Crystal; Space group; System; lab value; Theory; Calculated band gap [eV]
cubic InN4Sc3; Pm-3m; -; -; DFT-HSE06; 1.4
monoclinic AlIn3S2Se4; Cm; -; -; DFT-r2SCAN; 1.8
tetragonal CuHf2Nb2; I4/mmm; -; -; HISS; 0.0
B4N2PAs; R3m; -; -; DFT-HSE06; 0.6
rhombohedral GaLu2Te; R-3m; -; -; HISS; 0.0
orthorhombic Mg4SSeTe2; Amm2; -; -; r2SCAN50; 5.0
trigonal Mo3Se4Te4W; P3m1; -; -; DFT-HSE06; 0.8
ε-molybdic oxide; -; +1.5% uniaxial strain along [001], other dimensions held; unstrained MoO3 (α, orthorhombic, Pnma): optical gap 3.1 eV (powder, 298 K, approximate, UV-Vis diffuse reflectance); MS-B86bl; 2.2
BaZn2Pb3S6; C2/m; -; -; RS-DDH; 1.5
GaNbO4; F-43m; -; -; DFT-HSE06; 6.6
cubic AuInZr; F-43m; on the lattice of TiAuIn; -; GW (G0W0 from r2SCAN); 0.7
MgPbSSe; P4/mmm; on the lattice of MgCdSSe; -; DFT-HSE06; 0.0